Computed values

With r²SCAN+rVV10, we obtain for (1-ethyl-1,4-cyclohexadiene)(ethylbenzene)ruthenium adsorbed on a full inhibitor layer of 3-hexyne (bound by hexyne → C6H9* + ½ H2; 3.2 per nm²), less one molecule per cell, on clean (0001) facet of Ru (supercell area of 1.57 nm²) a closest-contact distance r_min from adsorbate H to inhibitor H of 2.10 Å, a height of the precursor Ru atom above the topmost heavy atom of the undisturbed layer of 3.0 Å and a sum of the Bader net atomic charges over the adsorbed molecule of 0.00 e.
Calculations on a Ga atom (neighbours O at 1.81, 1.86, 1.88 and 1.90 Å; H at 2.10 Å; nearest metal Zn at 2.97 Å; 2.1 Å from the defect) at interstitial H (charge 0; as H on metal; nearest metals Zn at 1.7 Å, Ga at 2.1 Å, Zn at 2.8 Å, Ga at 3.2 Å and In at 3.4 Å) in a-InGaZnO4 model prepared by cooling at 3 K/ps with HSE06 on r²SCAN geometries (remark: a learned potential made the glass; this form is never the stable one in HSE06) yield a site-projected s spin magnetisation (PAW sphere) of -0.006 electrons, a p contribution to the atom's net spin in its projector augmented-wave (PAW) sphere of -0.007 electrons and an atomic d spin population ρd within the PAW radius of 0.006 electrons.
With LAK ΔSCF on r²SCAN geometries, we obtain for an O atom (neighbours Zn at 1.91 Å (which has 4 O), Zn at 1.91 Å (4 O), In at 2.04 Å (5 O)) in amorphous In-Ga-Zn oxide (In:Ga:Zn = 5:1:6) (defect-free, quenched sample 3) (remark: not checked against measurements; a learned potential made the glass) an O 1s XPS binding energy shift vs. the mean over O atoms in the defect-free film of -0.02 eV.
Calculations on the reaction Al(CH3CH(CH2)CH3)F2* → Al(CH3CH(CH2)CH3)F* + F* on Al-terminated γ-TiAl(110) with optB88-vdW//rev-vdW-DF2 (remark: the same calculation in rev-vdW-DF2 missed its lab check) yield a reaction barrier measured from the adsorbed reactant of 0.64 eV and an ETS − E(gas-phase reactant) of -1.46 eV.
With harmonic transition-state theory on r²SCAN+rVV10//rev-vdW-DF2, we obtain for the reaction NH3* → NH2* + H* on Mo(110) precovered with 1.7 C6H6 per nm² (1.75 nm² cell) (remark: the same calculation in rev-vdW-DF2 missed its lab check on clean surfaces' barriers) a base-10 logarithm of the forward reaction rate constant in s⁻¹ at 200 °C of 7.0, a base-10 logarithm of the forward reaction rate constant in s⁻¹ at 300 °C of 7.9, a base-10 logarithm of the forward reaction rate constant in s⁻¹ at 400 °C of 8.6 and a log10 of the reverse rate constant in s⁻¹ at 300 °C, per site at unit coverages of -2.2.
With one-shot HSE06 on r²SCAN+rVV10 orbitals and geometries, we obtain for an unsupported (10-10) nanosheet of 6 cation layers taken from the wurtzite polymorph of ZnO (P6_3mc) (+2% in-plane biaxial strain, unpassivated) (remark: not checked against measurements; the k-mesh can miss a band edge) an electron affinity (EA) based on the bulk conduction band edge, averaged over the top and bottom surfaces of 4.72 eV.
Calculations on Ta(NH2)I4* + H* → Ta(NH2)I3* + HI* on the N-terminated ε-TaN(10-11) surface with harmonic transition-state theory on r²SCAN+rVV10//rev-vdW-DF2 (remark: the same calculation in rev-vdW-DF2 missed its lab check on barriers; close to its periodic image, so may depend on the cell's size; the barrier may be far too high, as the path may not begin at the reactant's lowest pose; no saddle, and the path may rise further) yield a log10(kf/s⁻¹) at 200 °C, per site at unit coverages of -24.1, a log10(kf/s⁻¹) at 300 °C, per site at unit coverages of -17.6, a log10(kf/s⁻¹) at 400 °C, per site at unit coverages of -13.0 and a log10 of the reverse rate constant in s⁻¹ at 300 °C, per site at unit coverages of -6.7.
Calculations on Ru interstitial in a-HfSiO4 (charge state q = 0, arithmetic mean over cells) with DFT-r2SCAN (remark: not checked against measurements; a learned potential made the glass; an electronic state is unsure) yield an Em (10 Å, from lowest-energy site) of 1.66 eV.